At the r²SCAN+U level, FeSrCsF₆ (space group Imma, orthorhombic) shows a modulus of the strontium nuclear quadrupole coupling e²Qq/h of 68.1 MHz, a highest nuclear quadrupole resonance frequency of strontium of 10.7 MHz, an EFG Vzz (Fe) of 6.75 ×10²¹ V/m² and a ηQ(Fe) of 0.03. At the r²SCAN+rVV10 level, C14H34CuN4O18S2 (space group P-1) shows a modulus of the sulfur nuclear quadrupole coupling e²Qq/h of 2.22 MHz and a highest nuclear quadrupole resonance frequency of sulfur of 1.16 MHz. At the r²SCAN+U level, SrMgMn(PO4)2 (space group P-1) shows a modulus of the magnesium nuclear quadrupole coupling e²Qq/h of 10.4 MHz, a highest nuclear quadrupole resonance frequency of magnesium of 3.11 MHz, an EFG Vzz (Mn) of -4.22 ×10²¹ V/m², a ηQ(Mn) of 0.90, a modulus of the manganese nuclear quadrupole coupling e²Qq/h of 33.7 MHz and a highest nuclear quadrupole resonance frequency of manganese of 9.06 MHz. At the DFT (r2SCAN) level, ZrCu₂Se₂S (space group C2/m, monoclinic) shows a modulus of the sulfur nuclear quadrupole coupling e²Qq/h of 12.1 MHz and a highest nuclear quadrupole resonance frequency of sulfur of 6.12 MHz. According to r²SCAN+rVV10, CH4AgClN2S (space group Pbca) has a modulus of the sulfur nuclear quadrupole coupling e²Qq/h of 32.5 MHz, a highest nuclear quadrupole resonance frequency of sulfur of 16.3 MHz, an EFG Vzz (Cl) of 5.46 ×10²¹ V/m², a ηQ(Cl) of 0.35, a modulus of the chlorine nuclear quadrupole coupling e²Qq/h of 10.8 MHz and a highest nuclear quadrupole resonance frequency of chlorine of 5.50 MHz. According to DFT (r2SCAN), Mg2NbPd8 (space group C2/m) has a modulus of the niobium nuclear quadrupole coupling e²Qq/h of 9.66 MHz and a highest nuclear quadrupole resonance frequency of niobium of 1.58 MHz. According to DFT (r2SCAN), GaZn₇Ba₂ (space group P-4m2, tetragonal) has a modulus of the gallium nuclear quadrupole coupling e²Qq/h of 14.6 MHz and a highest nuclear quadrupole resonance frequency of gallium of 7.28 MHz. According to DFT (r2SCAN), PdK₂O₂ (space group Immm, orthorhombic) has a modulus of the oxygen nuclear quadrupole coupling e²Qq/h of 5.14 MHz and a highest nuclear quadrupole resonance frequency of oxygen of 1.45 MHz.